Computed values

HSE06-D3(BJ)//r2SCAN+rVV10 run on trimethylsilylated amorphous SiO₂ (2.1 OSi(CH3)3 nm⁻², 2.1 OH nm⁻²), etch step (*O)3Si(OH) + HF(g) + HF(g) → (*O)2SiF(OH) + *OH + HF(g) (HF breaking the Si-O back bond, with a second HF as the proton's relay), at the silicon atom originally bound to oxygen at 1.60, 1.61, 1.62 and 1.65 Å, with the 1.60 Å bond being cleaved, 1.45 nm² slab model (remark: one patch of a glass that a learned potential made; one site of one small amorphous model) finished: calculated HOMO–LUMO gap of the thin slab before the step, including surface states = 6.50 eV, highest occupied level of the slab relative to the vacuum level before reaction = -7.68 eV, vacuum-aligned LUMO level of the starting slab = -1.18 eV, calculated thin-slab band gap including surface states after the reaction step and removal of any gaseous product = 6.45 eV, vacuum-referenced energy of the slab's highest occupied state after reaction and desorption of any volatile product = -7.59 eV, vacuum-referenced energy of the slab's lowest unoccupied state after reaction and desorption of any volatile product = -1.13 eV
r2SCAN+rVV10 run on Ge(100)-(2×1), with one Br on each dimer atom, etch step (*Ge)2GeBr2 + H2O(g) → (*Ge)GeBr2(OH) + *GeH (H2O breaking the Ge-Ge back bond; once the site has reacted with 1 Br2), 1.28 nm² cell (remark: includes the strain of a crowded layer; its k-points omit Γ, so the gap may be too wide; one ligand starts as a bridge to another atom) finished: calculated HOMO–LUMO gap of the thin slab before the step, including surface states = 1.06 eV
HSE06-D3(BJ)//r2SCAN+rVV10 run on a-Al₂O₃ with 7.2 F atoms/nm², etch step HF(g) → F (on 1 Al) + H (on 1 O), with the surface's O-Al and O-Al parted (HF splitting its H-F bond, starting over Al and O), computational cell spanning 1.11 nm² in the surface plane (remark: one patch of a glass that a learned potential made; the surface is metastable, as it has a lower form) finished: calculated HOMO–LUMO gap of the thin slab before the step, including surface states = 5.53 eV, highest occupied level of the slab relative to the vacuum level before reaction = -9.28 eV, vacuum-aligned LUMO level of the starting slab = -3.74 eV, calculated thin-slab bandgap (transition state, surface states included) = 5.56 eV, calculated bandgap of the thin slab with surface states in the adsorbed-product configuration = 5.68 eV
HSE06-D3(BJ)//r2SCAN+rVV10 run on (0001) face of beta-Si₃N₄ carrying 6.0 NH₂ and 6.0 NH groups per square nanometer, etch step (*N)GeF3 + HF(g) → *NH + GeF4(g) (HF breaking the last Ge-N back bond; once the site has reacted with 2 HF; Ge in place of the reacting Si atom; the site also has a dative bond to *NH; the site also has a dative bond to *NH2), computational cell spanning 1.50 nm² in the surface plane (remark: the reference surface relaxed to a lower form) finished: calculated HOMO–LUMO gap of the thin slab before the step, including surface states = 4.78 eV, highest occupied level of the slab relative to the vacuum level before reaction = -5.87 eV, vacuum-aligned LUMO level of the starting slab = -1.10 eV
HSE06-D3(BJ)//r2SCAN+rVV10 run on F-Si(100) surface (2×1, 1 F on each dimer atom), etch step (*Si)2(*SiF)SiF → the surface without it + SiF2(g) (SiF2 leaving, with its neighbour's F; biaxially strained by -2%), computational cell spanning 1.14 nm² in the surface plane (remark: for the first to leave a perfect terrace; its k-points omit Γ, so the gap may be too wide) finished: calculated thin-slab band gap including surface states after the reaction step and removal of any gaseous product = 1.30 eV, vacuum-referenced energy of the slab's highest occupied state after reaction and desorption of any volatile product = -6.63 eV, vacuum-referenced energy of the slab's lowest unoccupied state after reaction and desorption of any volatile product = -5.33 eV
HSE06-D3(BJ)//r2SCAN+rVV10 run on AlN(0001) with 3 OH + 1 H₂O per four top-layer Al atoms, one on each, etch step *Al + *OH + HI(g) → *Al-I + H2O(g) (HI turning OH into H2O), computational cell spanning 1.00 nm² in the surface plane (remark: one edge is a state of the slab's back; other bonds change too; the polar slab has an unscreened field; the surface is metastable, as it has a lower form) finished: calculated thin-slab band gap including surface states after the reaction step and removal of any gaseous product = 3.08 eV, vacuum-referenced energy of the slab's highest occupied state after reaction and desorption of any volatile product = -6.92 eV, vacuum-referenced energy of the slab's lowest unoccupied state after reaction and desorption of any volatile product = -3.84 eV
HSE06-D3(BJ)//r2SCAN+rVV10 run on monoclinic HfO₂(1̄11) bearing 2.3 terminal OH and 2.3 bridging OH per nm² (hydroxylated), reaction OH* + MeOH → OMe* + H2O (surface group's replacement), calculated in a cell of 1.31 square nanometers finished: calculated HOMO–LUMO gap of the thin slab before reaction (including surface states) = 5.93 eV, highest occupied level of the slab relative to the vacuum level before the reaction = -7.76 eV, E_LUMO − E_vac of the slab before reaction = -1.83 eV, calculated thin-slab band gap including surface states after the reaction and removal of any gaseous product = 5.48 eV, vacuum-referenced highest occupied level of the reacted slab once any volatile product has desorbed = -7.06 eV, E_LUMO − E_vac of the slab after reaction, with any gaseous byproduct removed = -1.58 eV
HSE06-D3(BJ)//r2SCAN+rVV10 run on bare diamond(100)-(2×1) with unbuckled dimers, etch step CHF3(g) → CF2 (near the surface, with no covalent bond to it) + F (on 1 C) + H (on 1 C) (CHF3 breaking its C-F bond), computational cell spanning 1.01 nm² in the surface plane (remark: its k-points omit Γ, so the gap may be too wide; other bonds change too; r2SCAN+rVV10's magnetism here may be an artefact) finished: calculated thin-slab bandgap (transition state, surface states included) = 2.31 eV
HSE06-D3(BJ)//r2SCAN+rVV10 run on fluorinated monoclinic ZrO2(001), with 7.5 bridging F per nm², etch step *ZrF2 + *O + HF(g) + HF(g) → *ZrF2-F + *O-H + HF(g) (HF splitting its H-F bond over ZrF2 and O, with a second HF as the proton's relay), computational cell spanning 1.07 nm² in the surface plane finished: calculated HOMO–LUMO gap of the thin slab before the step, including surface states = 5.55 eV, highest occupied level of the slab relative to the vacuum level before reaction = -8.92 eV, vacuum-aligned LUMO level of the starting slab = -3.36 eV, calculated thin-slab band gap including surface states after the reaction step and removal of any gaseous product = 5.54 eV, vacuum-referenced energy of the slab's highest occupied state after reaction and desorption of any volatile product = -9.00 eV, vacuum-referenced energy of the slab's lowest unoccupied state after reaction and desorption of any volatile product = -3.46 eV
HSE06-D3(BJ)//r2SCAN+rVV10 run on (100) surface of Si₀.₅Ge₀.₅ in the 2×1 reconstruction with one Cl at each end of every dimer, etch step H(g) → H (on the site's neighbour Ge), with the surface's Si-Ge parted (the first reaction of H• near the Si-Ge back bond of (*Ge)2SiCl2; once the site has reacted with 1 Cl2), near the site: one Ge that starts bonded to Si at 2.37, Si at 2.39, Si at 2.42 and Ge at 2.47 Å, 1.22 nm² cell (remark: includes the strain of a crowded layer; its k-points omit Γ, so the gap may be too wide; one random arrangement of the alloy) finished: calculated HOMO–LUMO gap of the thin slab before the step, including surface states = 1.89 eV, highest occupied level of the slab relative to the vacuum level before reaction = -6.58 eV, vacuum-aligned LUMO level of the starting slab = -4.69 eV, calculated bandgap of the thin slab with surface states in the adsorbed-product configuration = 1.18 eV